At the DFT-r2SCAN level, La6Pd6Ag6Al11Ga (Cmm2) shows an electronic density of states near the Fermi level (within about 0.4 eV) of 0.608 states/eV per atom. At the DFT (LDA) level, Ag substituting for Pt in YPt2Cu (P4/mmm) (1 in 16) shows an electronic density of states near the Fermi level (within about 0.4 eV) of 0.239 states/eV per atom. According to HSEsol, Ni4Zn3Ga (Pmma) has an electronic density of states near the Fermi level (within about 0.4 eV) of 0.269 states/eV per atom. According to DFT-PBEsol, a neutral Os-on-Cl antisite in a sheet of OsO2Cl2 (20-atom cell) has an electronic density of states near the Fermi level (within about 0.4 eV) of 0.701 states/eV per atom. At the HSEsol+SOC level, Pt2Ag (I41/amd) (remark: doubtful) shows an electronic density of states near the Fermi level (within about 0.4 eV) of 0.322 states/eV per atom. According to DFT-r2SCAN, a germanium-on-gallium substitution (Ge_Ga) (4-fold site) in SrFeGa4 (Pmma) (1 in 16) has an electronic density of states near the Fermi level (within about 0.4 eV) of 0.396 states/eV per atom, a DOS spin polarization near E_F of -31.23 % and a maximum spin magnetic moment on a single atom of 1.959 μ_B. According to r2SCAN+SOC, Ca2Y4Au4ZnAgIn6 (Imm2) has an electronic density of states near the Fermi level (within about 0.4 eV) of 0.348 states/eV per atom. At the DFT-r2SCAN level, Au4Ag4Sn (I4/mmm) shows an electronic density of states near the Fermi level (within about 0.4 eV) of 0.269 states/eV per atom. At the GAM level, NbV7B8 (C2) shows an electronic density of states near the Fermi level (within about 0.4 eV) of 0.358 states/eV per atom. According to DFT-HSE06, Hf4C3S (R-3m) has an electronic density of states near the Fermi level (within about 0.4 eV) of 0.272 states/eV per atom. At the DFT-HSE06 level, a titanium-on-tantalum substitution (Ti_Ta) (next to 2 Mo, 2 Ta and 4 W) in Ta3W3Mo2 (Amm2) (1 in 12) shows an electronic density of states near the Fermi level (within about 0.4 eV) of 0.568 states/eV per atom. According to DFT-PBEsol, a neutral aluminum antisite on the ruthenium site (Al_Ru) (next to 4 Al, 9 Cu and 1 Ru) in Ru2Cu7Al3 (P3m1) (36-atom cell) has an electronic density of states near the Fermi level (within about 0.4 eV) of 0.437 states/eV per atom. According to r2SCAN+SOC, Sc5Si3 (P63/mcm) has an electronic density of states near the Fermi level (within about 0.4 eV) of 0.603 states/eV per atom. At the DFT-HSE06 level, Si8CGe7 (Pm) shows an electronic density of states near the Fermi level (within about 0.4 eV) of 0.037 states/eV per atom. At the DFT-PBEsol level, NiZn6 (Cmcm) shows an electronic density of states near the Fermi level (within about 0.4 eV) of 0.270 states/eV per atom. According to DFT (LDA), a bismuth-on-selenium substitution (Bi_Se) (next to 3 In and 1 Mg) in MgMnIn4Se8 (R3m) (1 in 16) (remark: not the ground state) has an electronic density of states near the Fermi level (within about 0.4 eV) of 0.242 states/eV per atom, a DOS spin polarization near E_F of 43.66 %, a net μ_spin per cell of 9.283 μ_B and a maximum spin magnetic moment on a single atom of 4.580 μ_B. According to DFT-PBEsol, a neutral tungsten-site vacancy (V_W) (next to 2 Mo and 6 W) in W8Mo (I4/mmm) (27-atom cell) has an electronic density of states near the Fermi level (within about 0.4 eV) of 0.550 states/eV per atom. According to DFT-r2SCAN, neutral interstitial hydrogen (H_i) in VPd5Au2 (I4/mmm) (32-atom cell) (remark: doubtful: the cells may be in different spin or electronic states, so their differences needn't come from the stated change) has an electronic density of states near the Fermi level (within about 0.4 eV) of 0.712 states/eV per atom. According to vdW-DF-cx, Ti3S4Se2 (P3m1) has an electronic density of states near the Fermi level (within about 0.4 eV) of 0.282 states/eV per atom. According to rev-vdW-DF2, Pd2Au (I4/mmm) has an electronic density of states near the Fermi level (within about 0.4 eV) of 1.264 states/eV per atom. According to DFT (LDA), HfRuNiZn (Pmmm) has an electronic density of states near the Fermi level (within about 0.4 eV) of 0.269 states/eV per atom. At the DFT-HSE06 level, a neutral palladium-site vacancy (V_Pd) in Y2Pd2Ga (P4/mbm) (30-atom cell) shows an electronic density of states near the Fermi level (within about 0.4 eV) of 0.456 states/eV per atom. At the DFT-r2SCAN level, Nb substituting for Mo in VMoSb4 (Cm) (1 in 6) shows an electronic density of states near the Fermi level (within about 0.4 eV) of 0.446 states/eV per atom. At the BEEF-vdW level, an antimony-on-germanium substitution (Sb_Ge) in Hf3GeN2 (P63/mmc) (25% Sb) shows an electronic density of states near the Fermi level (within about 0.4 eV) of 0.350 states/eV per atom. According to HSEsol, LaRhZn11 (P-1) has an electronic density of states near the Fermi level (within about 0.4 eV) of 0.295 states/eV per atom. According to DFT-r2SCAN, Mn substituting for Mg in Mg3Y2Cu (P63/mmc) (16.7% Mn) has an electronic density of states near the Fermi level (within about 0.4 eV) of 0.900 states/eV per atom, a DOS spin polarization near E_F of -15.14 %, a net μ_spin per cell of 3.165 μ_B and a maximum spin magnetic moment on a single atom of 4.175 μ_B. At the DFT (LDA) level, a neutral selenium-site vacancy (V_Se) in NbMoS2Se2 (P-6m2) (24-atom cell) (remark: doubtful: the cells may differ in a second way, such as a distortion that only some of them made, so their differences needn't come from the stated change) shows an electronic density of states near the Fermi level (within about 0.4 eV) of 0.500 states/eV per atom. At the DFT-r2SCAN level, a neutral Y-on-Sn antisite in La2YSn (P4/mmm) (32-atom cell) shows an electronic density of states near the Fermi level (within about 0.4 eV) of 1.162 states/eV per atom. At the DFT-r2SCAN level, TaW2Co12 (I4/m) shows an electronic density of states near the Fermi level (within about 0.4 eV) of 0.844 states/eV per atom, a DOS spin polarization near E_F of -57.17 % and a maximum spin magnetic moment on a single atom of 1.487 μ_B. At the TPSS level, a silver-on-iridium substitution (Ag_Ir) in A15 Cr3Ir (1 in 8) shows an electronic density of states near the Fermi level (within about 0.4 eV) of 1.351 states/eV per atom. At the DFT (LDA) level, a silicon-on-aluminum substitution (Si_Al) in UAl3 (Pm-3m) (1 in 24) (remark: not the ground state) shows an electronic density of states near the Fermi level (within about 0.4 eV) of 1.598 states/eV per atom, a DOS spin polarization near E_F of 33.59 % and a maximum spin magnetic moment on a single atom of 1.487 μ_B. According to DFT-PBEsol, an arsenic-on-nitrogen substitution (As_N) in ordered Hf2In0.5Ga0.5N (P-6m2) (1 in 8) has an electronic density of states near the Fermi level (within about 0.4 eV) of 0.339 states/eV per atom.